Computed values

formation of Rh(CO)$_2$* and CH$_2$CHCH$_2$* from Rh(CH$_2$CHCH$_2$)(CO)$_2$* on rhodium (211) precovered with NH at an areal density of 7.5 × 10¹⁴ cm⁻², periodic surface cell of 1.07 square nanometres
functional: r2SCAN+rVV10//rev-vdW-DF2
remark: the same calculation in rev-vdW-DF2 missed its lab check on clean surfaces' barriers; the layer rearranges into a higher form than its reference, and a lower one may exist; the slab's lower magnetic state isn't used; the clean surface's value is doubtful
ΔΔE_TS (covered − clean, each vs. gas phase): 2.57 eV

reaction Ru(hfac)2(CO)2* → Ru(CF3C(O)CC(CF3)O)(hfac)(CO)2* + H* on Ru(0001) precovered with 23.9 B per nm², 1.59 nm² cell, hfac: hexafluoroacetylacetonate
functional: r2SCAN+rVV10//rev-vdW-DF2
remark: the same calculation in rev-vdW-DF2 missed its lab check on clean surfaces' barriers; the barrier may be too high, as the path starts above the reactants' lowest state; the search may have missed a lower arrangement of the layer; the clean surface was searched harder than the layer
ΔΔE_TS (covered − clean, each vs. gas phase): 3.20 eV

surface reaction Si$_2$H$_6$_ad → SiH$_3$SiH$_2$_ad + H_ad on Si-terminated NiSi$_2$(111) in the presence of 15.6 coadsorbed Ni per nm², periodic surface cell of 1.15 square nanometres
functional: r2SCAN+rVV10//rev-vdW-DF2
remark: the same calculation in rev-vdW-DF2 missed its lab check on clean surfaces' barriers; the surface itself rearranges; it binds differently on the clean surface
ΔΔE_TS (covered − clean, each vs. gas phase): -3.06 eV

reaction Ta(CH$_3$)$_3$Cl$_2$* + H* → Ta(CH$_3$)$_2$Cl$_2$* + CH$_4$* on Si-terminated TaSi$_2$(10$\bar{1}$2) precovered with 13.8 H per nm², periodic surface cell of 1.53 square nanometres
functional: rev-vdW-DF2
remark: this method missed its lab check on clean surfaces' barriers; the surface itself rearranges; the layer rearranges into a higher form than its reference, and a lower one may exist; it binds differently on the clean surface
ΔΔE_TS (covered − clean, each vs. gas phase): 1.40 eV

cleavage of adsorbed HCHO to adsorbed HCO plus adsorbed H on Mo(110) precovered to 1.1 PhMe per nm², periodic surface cell of 1.75 square nanometres
functional: rev-vdW-DF2
remark: this method missed its lab check on clean surfaces' barriers; the clean surface's cell may differ in width
ΔΔE_TS (covered − clean, each vs. gas phase): -0.03 eV

dissociation of adsorbed AlCl3 into AlCl2* and Cl* on Al-terminated Al3Ta(110) bearing 8.6 CH3O per nm², 1.4 nm² cell
functional: RPBE//rev-vdW-DF2
remark: the saddle has no imaginary mode on a rigid slab; the surface itself rearranges; counts from the reactant's rearranged layer; the top may be too high, as its layer is in a higher form than the reactant's; it binds differently on the clean surface
ΔΔE_TS (covered − clean, each vs. gas phase): 4.52 eV

elementary step CH$_3$CH(CH$_3$)OH* → CH$_3$CH(CH$_2$)OH* + H* on Ir(111) precovered with 1.9 cyclopentadienyl groups per nm², periodic surface cell of 1.61 square nanometres
functional: rev-vdW-DF2
remark: this method missed its lab check on clean surfaces' barriers; the layer has a lower arrangement that the search missed; it binds differently on the clean surface; the clean surface's cell may differ in width
ΔΔE_TS (covered − clean, each vs. gas phase): 0.31 eV

Ti(N(CH$_3$)$_2$)4* -> Ti(N(CH$_3$)$_2$)3* + N(CH$_3$)$_2$* on Si-terminated C54-TiSi$_2$(111) with 13.2×10¹⁴ H cm⁻² preadsorbed, periodic surface cell of 1.82 square nanometres
functional: optB88-vdW//rev-vdW-DF2
remark: the same calculation in rev-vdW-DF2 missed its lab check on clean surfaces' barriers; the layer has a lower arrangement that the search missed; the surface itself rearranges; counts from the reactant's rearranged layer; the top may be too high, as its layer is in a higher form than the reactant's; the search may have missed a lower arrangement of the layer; may include a further rebuilding of the surface
ΔΔE_TS (covered − clean, each vs. gas phase): 1.49 eV

Si$_2$Cl$_6$* → SiCl$_2$SiCl$_3$* + Cl* on Ni/Si-terminated NiSi(111) with 1.3 iPr-amd per nm², 1.54 nm² cell, iPr-amd: N,N'-diisopropylacetamidinate
functional: optB88-vdW//rev-vdW-DF2
remark: the same calculation in rev-vdW-DF2 missed its lab check on clean surfaces' barriers; the clean surface's cell may differ in width
ΔΔE_TS (covered − clean, each vs. gas phase): -0.12 eV

reaction Co(iPr-amd)2* → Co(iPr-amd)* + iPr-amd* on Co/Si-terminated CoSi(100) precovered with 10.2 H per nm², 1.56 nm² cell, iPr-amd: N,N'-diisopropylacetamidinate
functional: rev-vdW-DF2
remark: this method missed its lab check on clean surfaces' barriers; the clean surface was searched harder than the layer; only an estimate, as no saddle converged; the clean surface's value is doubtful; it binds differently on the clean surface
ΔΔE_TS (covered − clean, each vs. gas phase): 2.14 eV

SiH$_2$I$_2$* → SiHI$_2$* + H* on O-precovered, Si-terminated tetragonal WSi$_2$(112) (12.9 O/nm²), periodic surface cell of 1.24 square nanometres
functional: optB88-vdW//rev-vdW-DF2
remark: the same calculation in rev-vdW-DF2 missed its lab check on clean surfaces' barriers; the surface itself rearranges; may include a further rebuilding of the surface; it binds differently on the clean surface
ΔΔE_TS (covered − clean, each vs. gas phase): 0.85 eV

the reaction Mo(CO)6* → Mo(CO)5* + CO* on Si-terminated tetragonal MoSi2(112) precovered with 6.1 Cl per nm², 1.65 nm² cell
functional: optB88-vdW//rev-vdW-DF2
remark: the same calculation in rev-vdW-DF2 missed its lab check on clean surfaces' barriers; the surface itself rearranges; the search may have missed a lower arrangement of the layer; may include a further rebuilding of the surface; it binds differently on the clean surface
ΔΔE_TS (covered − clean, each vs. gas phase): 0.76 eV

reaction Sc(Me-amd)Cp2* + H* → ScCp2* + HMe-amd* on Al/Sc-terminated Al3Sc(111) precovered with 6.9 H per nm², 2.03 nm² cell, HMe-amd: N,N'-dimethylacetamidine, Me-amd: N,N'-dimethylacetamidinate
functional: r2SCAN+rVV10//rev-vdW-DF2
remark: the same calculation in rev-vdW-DF2 missed its lab check on clean surfaces' barriers; the layer rearranges into a higher form than its reference, and a lower one may exist; the search may have missed a lower arrangement of the layer; only an estimate, as no saddle converged; the clean surface's cell may differ in width; the clean surface's value is doubtful
ΔΔE_TS (covered − clean, each vs. gas phase): 0.44 eV

reaction Al(CH3)2Cl* → Al(CH3)Cl* + CH3* on Al-terminated θ-CuAl2(001) precovered with 1.1 iPr-amd per nm², 1.83 nm² cell, iPr-amd: N,N'-diisopropylacetamidinate
functional: optB88-vdW//rev-vdW-DF2
remark: the same calculation in rev-vdW-DF2 missed its lab check on clean surfaces' barriers; the clean surface's cell may differ in width
ΔΔE_TS (covered − clean, each vs. gas phase): 0.04 eV

elementary step H$_2$(ads) + Cl(ads) → HCl(ads) + H(ads) on Al/Ir-terminated IrAl(110) at a precoverage of 7.8 Cl nm⁻², periodic surface cell of 1.02 square nanometres
functional: r2SCAN+rVV10//rev-vdW-DF2
remark: the same calculation in rev-vdW-DF2 missed its lab check on clean surfaces' barriers; the layer rearranges into a higher form than its reference, and a lower one may exist; the clean surface's value is doubtful; it binds differently on the clean surface
ΔΔE_TS (covered − clean, each vs. gas phase): 0.73 eV

the reaction Si3H8* → SiH3SiH2SiH2* + H* on Si-terminated MnP-type RhSi(011) (axes b < a < c) precovered with 10.1 F per nm², 1.58 nm² cell
functional: RPBE//rev-vdW-DF2
remark: the layer has a lower arrangement that the search missed; the surface itself rearranges; counts from the reactant's rearranged layer; may include a further rebuilding of the surface; a lower path, on which other bonds change too, may exist; the barrier may be too low, as DFT didn't follow the whole path; the clean surface was searched harder than the layer; DFT didn't follow the whole path; it binds differently on the clean surface
ΔΔE_TS (covered − clean, each vs. gas phase): 0.74 eV